First-principles data

Formula	System	Theory	Remark	Result
amorphous HfO2 with 6.7 OH per 100 Å² of surface	reaction O-H* + Y(MeCp)3 → O-Y(MeCp)2* + MeCpH (Y(MeCp)3 = tris(methylcyclopentadienyl)yttrium) at a full inhibitor layer of aniline (bound by aniline + OH* → C6H6N* + H2O; 4.2 per nm²), less one molecule per cell,, 1.19 nm² of surface per supercell	optB88-vdW//r2SCAN+rVV10	not checked against measurements; a surface atom is drawn up, over an unknown barrier; one patch of a glass that a learned potential made	reaction energy (from the separated reactants to the adsorbed products) 0.55 eV
dried amorphous SiO2 surface exposing strained Si sites (free OH density 1.4 nm⁻²)	bis(cyclopentadienyl)ruthenium adsorbed, 1.45 nm² surface unit cell, gas-phase pressure of 10 Pa	transition-state theory on ωB97M-V//r2SCAN+rVV10	not checked against measurements; one patch of a glass that a learned potential made; the slab has a lower form	log10 of the equilibrium fractional coverage by the intact molecule, ignoring reactions (250 °C) -5.1
clean TiN(100) surface	(dimethylamino)dimethyl(3,3,3-trifluoropropyl)silane adsorbed, 1.16 nm² of surface per supercell	r2SCAN+rVV10	not checked against measurements	molecular adsorption energy (negative if bound) -1.40 eV
pristine Cu(111)	reaction [C5H7O2]* + Ru(chd)(CO)3 → [C5H7O2]Ru(chd)(CO)2* + CO (Ru(chd)(CO)3 = tricarbonyl(1,3-cyclohexadiene)ruthenium) at a full inhibitor layer of acetylacetone (enol) (bound by Hacac → C5H7O2* + ½ H2; 2.7 per nm²), 1.48 nm² surface unit cell, gas-phase pressure of 10 Pa	transition-state theory on optB88-vdW//r2SCAN+rVV10	not checked against measurements; a structure isn't fully relaxed; from a constrained structure, not a true saddle; the final products' energy is unknown; with estimated vibrations	log10 of the net rate per site in s⁻¹, ignoring competing reactions (150 °C) -19.3; log10 of the net rate per site in s⁻¹, ignoring competing reactions (250 °C) -15.7; log10 of the net rate per site in s⁻¹, ignoring competing reactions (350 °C) -13.1
disordered RuO2 layer on Ru(0001), with 3.8 OH per nm² (a model of ruthenium's native oxide)	tetrakis(dimethylamido)hafnium adsorbed on a full inhibitor layer of 3-hexyne (bound by hexyne → C6H10*; 0.6 per nm²), 1.57 nm² of surface per supercell	optB88-vdW//r2SCAN+rVV10	not checked against measurements; its electronic state is in doubt; one patch of a glass that a learned potential made	molecular adsorption energy (negative if bound) -3.02 eV
pristine Ru(0001)	tetrakis(dimethylamido)hafnium adsorbed on a full inhibitor layer of butylsilane (bound by SiH3(nBu) → SiC4H10* + H2; 6.3 per nm²), less one molecule per cell,, 1.57 nm² of surface per supercell	r2SCAN+rVV10	the reference layer relaxed to a lower form	shortest distance from the molecule's Hf to an inhibitor's H 2.98 Å; height of the precursor's Hf above the undisturbed layer's top heavy atom 3.5 Å; net Bader charge of the adsorbed molecule 0.02 e
amorphous WO3 with 4.1 OH per nm² (a model of tungsten's native oxide), carrying the product of Ru(PhEt)(Et-chd) → Ru(PhEt)* + Et-chd	reaction Ru(PhEt)* + H2 → RuH(PhEt·H)*, 1.46 nm² cell	r2SCAN+rVV10	not checked against measurements; one patch of a glass that a learned potential made; the precursor's own reaction is doubtful	reaction energy (from the separated reactants to the adsorbed products) 0.14 eV
pristine W(110)	reaction [C4H7O]* + Mo(cht)(CO)3 → [C4H7O]Mo(cht)(CO)2* + CO (Mo(cht)(CO)3 = tricarbonyl(cycloheptatriene)molybdenum) at a full inhibitor layer of butanal (bound by butanal → C4H7O* + ½ H2; 4.0 per nm²), less one molecule per cell,, 1.48 nm² surface unit cell, gas-phase pressure of 10 Pa	transition-state theory on rev-vdW-DF2//r2SCAN+rVV10	not checked against measurements; a spectator ligand has slipped on or left its metal; an unconfirmed saddle; with estimated vibrations	log10 of the rate constant of the reaction from the adsorbed state in s⁻¹ (250 °C) -6.2
unpassivated a-Al2O3 slab without adsorbates	reaction [C6H6N]* + Ru(tmm)(CO)3 → [C6H6N]Ru(tmm)(CO)2* + CO (Ru(tmm)(CO)3 = tricarbonyl(trimethylenemethane)ruthenium) at a full inhibitor layer of aniline (bound by aniline → C6H6N* + H*; 2.7 per nm²), less one molecule per cell,, 1.11 nm² surface unit cell, gas-phase pressure of 10 Pa	transition-state theory on HSE06-D3(BJ)//r2SCAN+rVV10	not checked against measurements; from a constrained structure, not a true saddle; one patch of a glass that a learned potential made; with estimated vibrations	log10 of the rate constant of the reaction from the adsorbed state in s⁻¹ (250 °C) -11.8